Computed values

r²SCAN+rVV10 gives (2,4-dimethylpentadienyl)(ethylcyclopentadienyl)ruthenium adsorbed on a full inhibitor layer of bis(dimethylamino)dimethylsilane (bound by SiMe2(NMe2)2 → SiC4H12N* + C2H6N*; 1.1 per nm²), less one molecule per cell, on clean TiN(100) surface (cell footprint 1.78 nm²) (remark: not checked against measurements; its electronic state is in doubt) a molecular ΔE_ads (negative for binding) of -1.21 eV.

harmonic transition-state theory on rev-vdW-DF2 predicts that the reaction Ta(NH3)Cl3* → Ta(NH2)Cl3* + H* on N-terminated ε-TaN(10-11) (remark: this method missed its lab check on barriers; further bonds break past the saddle) has a log10 of the forward rate constant in s⁻¹ at 200 °C of 6.7, a log10 of the forward rate constant in s⁻¹ at 300 °C of 7.7, a log10 of the forward rate constant in s⁻¹ at 400 °C of 8.4 and a log10 of the reverse rate coefficient in s⁻¹ per surface site at 300 °C, for unit coverages of the reacting species of -3.6.

r²SCAN gives the (21-32) twin boundary in hcp Hf (remark: this method missed its lab check) a GBE of 0.988 J m-2 and a ΔV/A of 0.08 Å.

B3LYP-D4/C-PCM with no outer waters gives the dication [Ga(NCS)(H2O)5]²⁺ in water (octahedral, singlet, ligand bound by 1 N; ligand, in any protonation state: thiocyanate) an O–H bond length for the most positively charged H of 0.974 Å, a zero-point vibrational energy (ZPVE) of 359.9 kJ/mol and a CN_Ga of 6.

HSE06 on r²SCAN geometries predicts that a Zn atom (with a share of the trapped electrons; neighbours O at 1.96, 1.98 and 2.12 Å; nearest metal In at 2.58 Å; 1.74 Å from the defect) at an O vacancy (charge 0; the missing O was bonded to 1 In, 1 Ga and 1 Zn; nearest metals In at 1.5 Å, Zn at 1.7 Å, Ga at 2.7 Å, Zn at 2.9 Å and Zn at 3.5 Å) in low-density amorphous InGaZnO4 (4.75 g/cm³) (remark: such values missed their lab check; a learned potential made the glass; includes a lasting rearrangement of the glass) has a ⁶⁷Zn quadrupole coupling C_Q (eQV_zz/h) of 16.9 MHz and a quadrupole asymmetry parameter η of 0.71.

ωB97M-V//ωB97X-D3(BJ) predicts that the reaction RuOI(g) + e⁻ → RuI⁺(g) + O⁻(g) + e⁻ (remark: not checked against measurements; a ground state's spin is unsure) has a thermochemical threshold E_th(0 K) of 10.92 eV.

optB88-vdW//r²SCAN+rVV10 predicts that an inhibitor layer of phenylphosphonic acid (bound by PhPO3H2 + OH* → PC6H6O3* + H2O) on amorphous SiO2 surface bearing 4.1 OH groups per nm² (cell footprint 1.45 nm²) (remark: r2SCAN+rVV10 missed its lab check on layers' densities and losses; one patch of a glass that a learned potential made; the slab has a lower form) has a saturation coverage θ_sat (filled until no sites remain or further molecules gain over 0.8 eV less than the first) of 3.4 molecules per nm².

harmonic transition-state theory on r²SCAN+rVV10//rev-vdW-DF2 predicts that the reaction Mo(CH3C(CH2)(CH3)N)* → Mo* + CH3C(CH2)(CH3)N* on Mo/N-terminated β-Mo2N(001) (remark: the same calculation in rev-vdW-DF2 missed its lab check on barriers; the barrier may be too low, as DFT didn't follow the whole path) has a log10 of the forward rate constant in s⁻¹ at 200 °C of 1.6, a log10 of the forward rate constant in s⁻¹ at 300 °C of 3.7, a log10 of the forward rate constant in s⁻¹ at 400 °C of 5.1 and a log10 of the reverse rate coefficient in s⁻¹ per surface site at 300 °C, for unit coverages of the reacting species of 7.0.

PBEsol predicts that the band of the umbrella of CH3 bonded to Ge (one mode per cell) at the reacting site after the step SiH3CH3(g) → SiH3* + CH3* (at neighbouring atoms of two dimers in one row (bare Ge and bare Ge)) on Si(001)-(2×1) surface terminated with hydrogen except at the reaction site (cell covering 2.4 square nanometres) (remark: not checked against measurements; the product may have lower forms) has an infrared intensity I_⊥ (per cell, field perpendicular to the surface plane) of 2.1 km/mol.

HSE06 on r²SCAN+rVV10 geometries predicts that ZrO2 (polar orthorhombic Pca2₁) doped with Y on 6.25% of the cation sublattice and charge-balanced by vacancies on 1.56% of O sites ((001) film, 0% biaxial strain, Zr30Y2O63 SQS cell, homogeneous polarization switching with polar and spacer layers interchanged) has a calculated E_g (at the transition state) of 5.14 eV.

r²SCAN gives polar orthorhombic (Pca21) ZrO2 with Y on 6.25% of the cation sites, Ga on 6.25% of the cation sites and compensating vacancies on 3.12% of the O sites (stress-free, one quasi-random Zr28Y2Ga2O62 cell, single domain, axis 1 the long one and 3 along the polarization as counted from fluorite) (remark: not checked against measurements; the polar phase is strongly distorted) a piezo coefficient d31 of 2.1 pm/V, a piezo coefficient d32 of -3.8 pm/V, a piezo coefficient d15 of -1.1 pm/V and a piezo coefficient d24 of 13.4 pm/V.

r²SCAN gives an extra Cu atom in hydrogenated amorphous carbon (a-C:H) with 36% H (charge -1, Fermi level at mid-gap, mean over cells' lowest sites) (remark: not checked against measurements; the glass is a bond-switching model; the glass settled further in some cells) an insertion energy relative to bulk Cu of 2.68 eV and a solution energy (atomic Cu reference) of -1.21 eV.